| formula | case | functional | distance from the Pb atom to its nearest neighbour, F (charge +2) [Å] | displacement of the Pb atom from the lattice site (charge +2) [Å] | distance from the Pb atom to its nearest neighbour, F (charge 0) [Å] | displacement of the Pb atom from the lattice site (charge 0) [Å] | distance from the Pb atom to its nearest neighbour, F (charge -2) [Å] | displacement of the Pb atom from the lattice site (charge -2) [Å] |
|---|---|---|---|---|---|---|---|---|
| fluorite CaF2 | Pb atom occupying a Ca lattice site | DD-RSH-CAM | 2.14 | 0.01 | 2.48 | 0.01 | 2.51 | 0.34 |